DFT results

According to HSE06, RuCu4Al5 (Cm) has an average DOS within approximately ±0.4 eV of the Fermi level of 0.264 states/eV per atom.
According to PBEsol, Cu2PdNi5Mg8 (P2/m, No. 10) has an average DOS within approximately ±0.4 eV of the Fermi level of 0.480 states/eV per atom and an excess enthalpy over a mechanical mixture of R-3m Mg4Pd3Cu and R-3m Mg4Ni3Cu of 3.872 meV per atom.